Formula & Space group & System & Theory & Remark & Result \\
\hline
PbSnAs2 & No. 160 & - & PET-OMat-S+D3(BJ) (machine-learned potential) & - & elastic constant C11 56.00 GPa; elastic constant C12 19.98 GPa; elastic constant C13 14.53 GPa; elastic constant C33 35.21 GPa; elastic constant C44 -11.06 GPa \\
Ag4BN2Cl & P4/mmm & - & PBEsol & doubtful: the cell is unstable against strain in DFT & elastic constant C11 118.1 GPa; elastic constant C12 73.73 GPa; elastic constant C13 58.08 GPa; elastic constant C33 122.8 GPa; elastic constant C44 -25.66 GPa \\
NiSi2 & Fm-3m & - & GFN1-xTB (tight binding) & - & elastic constant C11 94.72 GPa; elastic constant C12 98.84 GPa; elastic constant C44 18.72 GPa \\
CoPd & No. 221 & in the CoFe lattice & MACE-MPA-0 (machine-learned potential) & - & elastic constant C11 281.4 GPa; elastic constant C12 341.4 GPa; elastic constant C44 204.5 GPa \\
AgIn2Ge2 & I41/amd & - & PET-OMAD-S (machine-learned potential) & - & elastic constant C11 58.67 GPa; elastic constant C12 60.99 GPa; elastic constant C13 59.14 GPa; elastic constant C33 61.41 GPa; elastic constant C44 -101.7 GPa \\
RuNiSi4 & No. 166 & - & SevenNet-l3i5 (machine-learned potential) & - & elastic constant C11 161.3 GPa; elastic constant C12 144.7 GPa; elastic constant C13 134.7 GPa; elastic constant C33 172.9 GPa; elastic constant C44 8.57 GPa \\
Zr2HfS6 & No. 164 & - & r²SCAN & doubtful: the cell is unstable against strain in DFT & elastic constant C11 146.7 GPa; elastic constant C12 80.20 GPa; elastic constant C13 113.7 GPa; elastic constant C33 108.5 GPa; elastic constant C44 64.17 GPa \\
cuprite-structure Ag2O & - & - & rev-vdW-DF2 & - & elastic constant C11 80.59 GPa; elastic constant C12 78.60 GPa; elastic constant C44 -0.87 GPa \\